SrAu6Si [R-3m], (11-20) surface, 10.1 Å thick film | vdW-DF | E_vac − EF: 4.59 eV
Ti6SnSb2 [P-62m], (10-10) surface, 12.4 Å thick film | r2SCAN | E_vac − EF: 3.85 eV
ZrRhCuIn, slab cut parallel to the (110) plane, about 9 Å thick, with gold in place of the outermost copper | vdW-DF3-opt2 | E_vac − EF: 4.35 eV
HfTaSe2Te2 [C2/m], sheet, 1 layer | HSE06+D3(BJ) (remark: doubtful) | E_vac − EF: 4.77 eV